Calculated properties

At the r2SCAN level, ThSc3Ru4 (space group R-3m) shows an electrons per atom (filled shells, Th 6d) of 3.0, a band centre from the Fermi level (filled shells, Th 6d) of -2.90 eV, an electrons per atom (filled shells, Th 5f) of 0.8, a band centre from the Fermi level (filled shells, Th 5f) of -1.89 eV, an electrons per atom (filled shells, Sc 3d) of 1.7 and a band centre from the Fermi level (filled shells, Sc 3d) of -2.08 eV.

According to r2SCAN+rVV10, triclinic C₄H₆N₄O₃S₂ (space group #2) has an electrons per atom (filled shells, N 2p) of 3.7, a band centre from the valence band top (filled shells, N 2p) of -4.54 eV, an electrons per atom (filled shells, S 3p) of 2.7 and a band centre from the valence band top (filled shells, S 3p) of -4.62 eV.

At the r2SCAN level, tetragonal Y₂Cu₄InGa₃ (space group #115) shows an electrons per atom (filled shells, Y 4d) of 2.1, a band centre from the Fermi level (filled shells, Y 4d) of -2.23 eV, an electrons per atom (filled shells, Cu 3d) of 9.7, a band centre from the Fermi level (filled shells, Cu 3d) of -3.35 eV, an electrons per atom (filled shells, In 5s) of 1.1 and a band centre from the Fermi level (filled shells, In 5s) of -6.10 eV.

At the r2SCAN+U level, triclinic Na₃Li₃Ti₂F₁₂ (space group #2) shows an electrons per atom (filled shells, Ti 3d) of 1.9, a band centre from the valence band top (filled shells, Ti 3d) of -3.70 eV, an electrons per atom (filled shells, F 2p) of 5.7 and a band centre from the valence band top (filled shells, F 2p) of -5.71 eV.

According to r2SCAN, hexagonal YVGe₃ (space group #194) has an electrons per atom (filled shells, Y 4d) of 2.1, a band centre from the Fermi level (filled shells, Y 4d) of -3.38 eV, an electrons per atom (filled shells, V 3d) of 4.1, a band centre from the Fermi level (filled shells, V 3d) of -1.71 eV, an electrons per atom (filled shells, Ge 4s) of 1.4 and a band centre from the Fermi level (filled shells, Ge 4s) of -8.98 eV.

At the r2SCAN+rVV10 level, C10H11MnO3 (space group P21/m) shows an electrons per atom (filled shells, O 2p) of 4.4 and a band centre from the valence band top (filled shells, O 2p) of -5.86 eV.

According to r2SCAN, SrIrAuGa2 (space group P4/nmm) has an electrons per atom (filled shells, Ga 4p) of 2.3 and a band centre from the Fermi level (filled shells, Ga 4p) of -3.22 eV.

According to r2SCAN, trigonal EuNiIO₆ (space group #149) has an electrons per atom (filled shells, I 5p) of 1.4, a band centre from the Fermi level (filled shells, I 5p) of -7.26 eV, an electrons per atom (filled shells, O 2p) of 4.9 and a band centre from the Fermi level (filled shells, O 2p) of -3.63 eV.

According to r2SCAN, tetragonal ScCoRu₂C (space group #123) has an electrons per atom (filled shells, C 2p) of 3.3 and a band centre from the Fermi level (filled shells, C 2p) of -5.69 eV.

According to r2SCAN, orthorhombic WMo₅ (space group #65) has an electrons per atom (filled shells, W 5d) of 4.8, a band centre from the Fermi level (filled shells, W 5d) of -3.10 eV, an electrons per atom (filled shells, Mo 4d) of 5.2 and a band centre from the Fermi level (filled shells, Mo 4d) of -3.01 eV.

At the r2SCAN level, orthorhombic Mg₂NiPdGe₂ (space group #72) shows an electrons per atom (filled shells, Ge 4p) of 3.6 and a band centre from the Fermi level (filled shells, Ge 4p) of -3.19 eV.

According to r2SCAN+U, orthorhombic LaPu₂F₁₁ (space group #72) has an electrons per atom (filled shells, Pu 5f) of 4.5, a band centre from the valence band top (filled shells, Pu 5f) of -1.06 eV, an electrons per atom (filled shells, F 2p) of 5.5 and a band centre from the valence band top (filled shells, F 2p) of -2.56 eV.